At the r²SCAN level, an O atom (bonded to 1 Ga and 3 Zn; 3.45 Å from the defect) at interstitial H (charge -1; as a hydroxyl; nearest metals Zn at 2.5 Å, Ga at 2.7 Å, Zn at 2.7 Å, In at 2.9 Å and In at 2.9 Å) in amorphous In-Ga-Zn-O (In:Ga:Zn = 2:1:3) (remark: not checked against measurements; a learned potential made the glass; it may ionize in a larger cell; metals trap two of the electrons, and in HSE06 such forms are almost never as stable as charge +1; includes a lasting rearrangement of the glass; without the cell's charged background, about 0.2 eV higher per unit of positive charge; with the core hole its sign may differ) shows an O 1s XPS binding energy shift (initial-state approximation) referenced to the mean of all O sites in the defect-free film of 0.50 eV and an O 1s BE shift (initial state only, same atom, defective minus pristine) of -0.01 eV. At the harmonic transition-state theory on r2SCAN+rVV10//rev-vdW-DF2 level, the reaction CoH(PF3)4* → Co(PF3)4* + H* on Co/Si-terminated CoSi(100) precovered with 3.8 I per nm² (1.56 nm² cell) (remark: the same calculation in rev-vdW-DF2 missed its lab check on clean surfaces' barriers; the search may have missed a lower arrangement of the layer; any barrier to entering the layer is left out; the slab's lower magnetic state isn't used; may be too fast, as any rise to the separated fragments isn't counted) shows a log10 of the unblocked reaction probability per gas-surface encounter at 300 °C (no blocking by the layer) of -4.4. According to r²SCAN, an O vacancy near the interface of SiO2 on relaxed Si0.25Ge0.75(001) (2.9 Å into the amorphous SiO2 from interface 2, at a site bonded to 2 Si) (remark: one site in one model; the same calculation in HSE06 missed its lab check) has an effective electron correlation energy, U_eff, of the defect in charge state +1 of -2.62 eV. At the rev-vdW-DF2 level, CO adsorbate on D0₂₃-type ZrAl3(110), Al termination shows a d_min(C–Zr), adsorbate C to surface Zr of 2.21 Å and a C-O bond length of the adsorbed species of 1.18 Å. According to DD-r2SCAN, Zr replacing Al neighboring N replacing O in alpha-Al2O3 (in its lowest form at each charge) (remark: not checked against measurements) has an algebraically smallest eigenvalue of Pij, the elastic dipole tensor, in the 0 charge state (positive if the crystal expands) of 17.6 eV, an intermediate eigenvalue of the elastic dipole tensor in charge state 0 (positive for lattice expansion) of 22.6 eV and a largest principal value of the elastic dipole tensor in charge state 0 (positive for lattice expansion) of 23.6 eV. According to RPBE ΔSCF on r2SCAN+rVV10 geometries, an O atom (bonded to C and Si, and to Ru of the surface; one of 2 alike) of intact adsorbed Si(nPr)(OMe)3 on bare Ru(0001) (coverage 0.63 per nm²) (remark: its lab check passed, but had no case like this) has a binding energy of the O 1s photoemission line (zero at the Fermi level, calibrated using one measured line) of 532.85 eV. At the G0W0@ωB97X-D3(BJ)//ωB97X-D3(BJ) level, gaseous CoCp(NCMe) (name: (acetonitrile)(cyclopentadienyl)cobalt) (remark: not checked against measurements; a ground state's spin is unsure) shows an ionisation energy of occupied level 1, counted from the highest, degenerate levels grouped of 7.2 eV, an ionisation energy of occupied level 2, counted from the highest, degenerate levels grouped of 7.6 eV, an ionisation energy of occupied level 3, counted from the highest, degenerate levels grouped of 8.0 eV, an ionisation energy of occupied level 4, counted from the highest, degenerate levels grouped of 8.1 eV, an ionisation energy of occupied level 5, counted from the highest, degenerate levels grouped of 8.3 eV and an ionisation energy of occupied level 6, counted from the highest, degenerate levels grouped of 8.8 eV. At the ωB97X-D3(BJ) level, the encounter complex of WCl5 and GeH2 preceding the gas-phase insertion that yields W(GeH2Cl)Cl4 (doublet) shows a W–Cl distance (bond broken in the reaction) of 2.46 Å, a Mayer bond order of the W–Cl bond broken in the reaction of 0.61, a separation of the tungsten and germanium atoms between which the reaction forms a bond of 3.15 Å, a Mayer bond order of the new W–Ge bond made by the reaction of 0.23, a separation of the germanium and chlorine atoms between which the reaction forms a bond of 2.36 Å and a Mayer bond order of the new Ge–Cl bond made by the reaction of 0.60. According to r2SCAN ΔSCF, an In atom (with a share of the trapped electrons; neighbours O at 2.06, 2.18 and 2.23 Å; nearest metal Zn at 2.64 Å; 1.6 Å from the defect) at an O vacancy with one H 4.2 Å away (charge -1; as H on metal; the missing O was bonded to 2 In and 2 Zn; the metals nearest to the vacant site are In at 1.6 Å, Zn at 2.0 Å, Zn at 2.5 Å, In at 3.1 Å and Zn at 3.3 Å) in amorphous In-Zn oxide (In:Zn = 1:2) (remark: not checked against measurements; a learned potential made the glass; it may ionize in a larger cell; metals trap two of the electrons, and in HSE06 such forms are almost never as stable as charge +1; without the cell's charged background, about 0.2 eV higher per unit of positive charge) has an In 3d core-level binding energy shift relative to the In average in the defect-free film of -0.46 eV. At the RPBE//rev-vdW-DF2 level, the reaction Rh(PF3)* → Rh* + PF3* on Si-terminated MnP-type RhSi(011) (axes b < a < c) precovered with 15.2 Si per nm² (1.58 nm² cell) (remark: this method puts whole depositions too far uphill) shows an energy of reaction with all species adsorbed separately of 1.37 eV. At the HSE06 on r2SCAN geometries level, an O atom (bonded to 1 In, 1 Ga and 2 Zn; 2.79 Å from the defect) at an O vacancy holding one H (charge -1; as H on metal; the missing O was bonded to 2 Ga and 2 Zn; nearest metals Ga at 1.6 Å, Zn at 1.7 Å, Zn at 2.0 Å, Ga at 2.5 Å and Zn at 3.4 Å) in amorphous phase of InGaZnO4 (3 K/ps quench) (remark: such values missed their lab check; a learned potential made the glass; it may ionize in a larger cell; metals trap two of the electrons, and in HSE06 such forms are almost never as stable as charge +1; the sign means little, as η is near 1) shows an oxygen-17 quadrupolar coupling C_Q of 2.68 MHz. According to optB86b-vdW on r2SCAN geometries, Be diffusion by exchange with a vacancy in cubic HfN (space group Fm-3m) (on Hf's site, paired with a vacancy of Hf) (remark: not checked against measurements) has a binding energy of the solute–vacancy pair (positive values mean binding) of 0.31 eV. According to PBE0-D3(BJ)/SMD//B3LYP-D4, the hydrolysis of the Si–C bond in SiF3-CH2Si(OH)3 (a cluster model of SiC or SiCO) by water in aqueous solution (3 further explicit waters, in pure water, associative path) (remark: this method missed its lab check; the change with temperature is unreliable) has a log10 of the Eyring rate constant per bond (s⁻¹) in pure water at 80 °C of -11.1 and a log10 of the Eyring rate constant per bond (s⁻¹) in pure water at 160 °C of -8.3. According to r2SCAN+rVV10, the band of the Si-O stretch of O bonded to Ru and Si (one mode per cell) at the reacting site after the step O-Ru(C5H5)(CO)2* + H2O → O-Ru(OH)(CO)2* + CpH (earlier: RuCpEt(CO)2 binds at O-H and loses Et as C2H6) on alpha-cristobalite SiO2 (101) surface carrying 4.9 × 10¹⁴ single silanols/cm² (1.6 nm² cell) (remark: such values missed their lab check in r2SCAN+rVV10; the product may have lower forms) has a harmonic normal-mode frequency of 1014 cm^-1. At the r²SCAN level, interstitial Pt diffusion in tetragonal NW2 (space group I41/amd) shows a Bader charge of Pt in the lowest-energy configuration of -1.07 e, a magnetic moment of the platinum atom in the minimum-energy configuration of 0 μB, a relaxation volume Ω_rel of the lowest-energy state of 24.8 Å^3, a shortest Pt-W distance in the lowest-energy state of 2.39 Å and a shortest Pt-N distance in the lowest-energy state of 2.76 Å. According to ωB97M-V/C-PCM//B3LYP-D4, the aqueous cleavage of the Si-H bond of SiH(CH3)2-H (a cluster model of hydrogen-rich SiC or SiCO) by water (3 further explicit waters, in pure water, direct path with no adduct) (remark: this method missed its lab check; the change with temperature is unreliable) has a log10 of the Eyring rate constant per bond (s⁻¹) in pure water at 80 °C of -11.8 and a log10 of the Eyring rate constant per bond (s⁻¹) in pure water at 160 °C of -8.8.